{"compound": "HfZrS2Se2", "space_group": "P-3m1", "system": "+1% uniaxial strain along [1-100]", "method": "MACE-MPA-0+D3(BJ) (machine-learned potential)", "V/N [Å^3/atom]": 23.6}
{"compound": "Cd5S2SeTe2", "space_group": "No. 119", "method": "AM05", "V/N [Å^3/atom]": 29.5}
{"compound": "Ag2Cu3NiSn2", "space_group": "No. 6", "system": "-2.4% (001) biaxial strain", "method": "PET-OMat-S (machine-learned potential)", "V/N [Å^3/atom]": 15.7}
{"compound": "Sr3HfTiO7", "space_group": "No. 107", "method": "PET-OMAD-S (machine-learned potential)", "V/N [Å^3/atom]": 13.6}